## amorphous In-Ga mixed oxide with a molar In-to-Ga ratio of 1:1, 14 O atoms (those within 4 Å of the defect) at interstitial H (charge -1; as H on metal; nearest metals In at 1.9 Å, In at 2.3 Å, In at 2.7 Å, In at 3.2 Å and Ga at 3.4 Å)
DFT-r2SCAN results
remark: not checked against measurements; a learned potential made the glass; usually not the lowest form at this charge; without the cell's charged background, about 0.2 eV higher per unit of positive charge
mean initial-state O 1s binding-energy shift (relative to the same atoms without the defect): -0.10 eV

## amorphous InGaZnO4 of low density (4.75 g/cm³), 13 O atoms (those within 4 Å of the defect) at an O vacancy (charge 0; the missing O was bonded to 3 In and 1 Ga; nearest metals In at 1.6 Å, In at 2.2 Å, In at 2.5 Å, Ga at 2.6 Å and Zn at 3.4 Å)
DFT-r2SCAN results
remark: not checked against measurements; a learned potential made the glass
mean initial-state O 1s binding-energy shift (relative to the same atoms without the defect): -0.08 eV

## amorphous phase of In-Ga-Zn-O with 2:1:1 cation stoichiometry, 9 non-hydroxyl O atoms (those within 4 Å of the defect) at interstitial H (charge -1; as a hydroxyl; nearest metals Ga at 2.5 Å, Ga at 2.6 Å, In at 2.7 Å, In at 2.7 Å and In at 2.8 Å)
DFT-r2SCAN results
remark: not checked against measurements; a learned potential made the glass; metals trap two of the electrons, and in HSE06 such forms are almost never as stable as charge +1; includes a lasting rearrangement of the glass; without the cell's charged background, about 0.2 eV higher per unit of positive charge
mean initial-state O 1s binding-energy shift (relative to the same atoms without the defect): 0.01 eV

## amorphous phase of In-Ga-Zn-O with 2:1:2 cation stoichiometry, 11 O atoms (those within 4 Å of the defect) at an O vacancy holding one H (charge +1; as H on metal; the missing O was bonded to 2 Ga and 1 Zn; nearest metals Ga at 1.8 Å, Zn at 2.1 Å, Ga at 2.3 Å, Zn at 2.9 Å and In at 3.2 Å)
DFT-r2SCAN results
remark: not checked against measurements; a learned potential made the glass; without the cell's charged background, about 0.2 eV higher per unit of positive charge
mean initial-state O 1s binding-energy shift (relative to the same atoms without the defect): -0.07 eV

## amorphous In-Ga-Zn oxide (In:Ga:Zn = 1:1:2), 90 O atoms, defect-free, quenched sample 2
DFT-r2SCAN results
remark: not checked against measurements; a learned potential made the glass
mean initial-state O 1s binding-energy shift (of the 12 bonded to 2 In and 2 Zn, relative to the mean of all): -0.08 eV
mean initial-state O 1s binding-energy shift (of the 3 bonded to 3 In and 1 Zn, relative to the mean of all): 0.12 eV
mean initial-state O 1s binding-energy shift (of the 5 bonded to 1 In and 2 Ga, relative to the mean of all): 0.24 eV
mean initial-state O 1s binding-energy shift (of the 7 bonded to 1 In, 1 Ga and 1 Zn, relative to the mean of all): -0.33 eV
mean initial-state O 1s binding-energy shift (of the 13 bonded to 1 In, 1 Ga and 2 Zn, relative to the mean of all): 0.03 eV
mean initial-state O 1s binding-energy shift (of the 7 bonded to 1 In and 3 Zn, relative to the mean of all): -0.01 eV

## amorphous In-Ga-Zn oxide (In:Ga:Zn = 2:2:1), 98 O atoms, defect-free, quenched sample 5
DFT-r2SCAN results
remark: not checked against measurements; a learned potential made the glass
mean initial-state O 1s binding-energy shift (of the 3 bonded to 1 In and 3 Ga, relative to the mean of all): 0.18 eV
mean initial-state O 1s binding-energy shift (of the 8 bonded to 1 In, 1 Ga and 1 Zn, relative to the mean of all): -0.31 eV
mean initial-state O 1s binding-energy shift (of the 5 bonded to 1 In, 1 Ga and 2 Zn, relative to the mean of all): 0.37 eV

## amorphous In2O3, 11 O atoms (those within 4 Å of the defect) at an O vacancy (charge +2; the missing O was bonded to 4 In; nearest metals In at 1.9 Å, In at 2.3 Å, In at 2.6 Å, In at 2.8 Å and In at 3.0 Å)
DFT-r2SCAN results
remark: not checked against measurements; a learned potential made the glass; without the cell's charged background, about 0.2 eV higher per unit of positive charge
mean initial-state O 1s binding-energy shift (relative to the same atoms without the defect): 0.23 eV

## amorphous Hf0.5Zr0.5O2/amorphous SiO2 heterostructure, model's 5 O atoms bonded to one Hf, one Si and one Zr in the amorphous SiO2 in a stack
PBEsol on HSE06 geometries results
remark: atoms' shifts narrowly missed their lab check; one small model of the interface; includes this model's interface dipole
mean initial-state O 1s binding-energy shift (relative to the mean line inside the amorphous Hf0.5Zr0.5O2): 0.22 eV
lowest initial-state O 1s binding-energy shift (relative to the mean line inside the amorphous Hf0.5Zr0.5O2): 0.08 eV
highest initial-state O 1s binding-energy shift (relative to the mean line inside the amorphous Hf0.5Zr0.5O2): 0.38 eV

## amorphous phase of In-Ga-Zn-O with 1:3:6 cation stoichiometry, 11 O atoms (those within 4 Å of the defect) at an O vacancy (charge +2; the missing O was bonded to 1 In, 1 Ga and 1 Zn; nearest metals Ga at 2.3 Å, Zn at 2.4 Å, In at 2.5 Å, Ga at 2.7 Å and Zn at 3.2 Å)
DFT-r2SCAN results
remark: not checked against measurements; a learned potential made the glass; without the cell's charged background, about 0.2 eV higher per unit of positive charge
mean initial-state O 1s binding-energy shift (relative to the same atoms without the defect): 0.19 eV

## amorphous In-Ga mixed oxide with a molar In-to-Ga ratio of 1:5, 12 non-hydroxyl O atoms (those within 4 Å of the defect) at interstitial H (charge +1; as a hydroxyl; nearest metals Ga at 2.4 Å, Ga at 2.6 Å, In at 2.7 Å, Ga at 2.9 Å and Ga at 3.6 Å)
DFT-r2SCAN results
remark: not checked against measurements; a learned potential made the glass; without the cell's charged background, about 0.2 eV higher per unit of positive charge
mean initial-state O 1s binding-energy shift (relative to the same atoms without the defect): 0.09 eV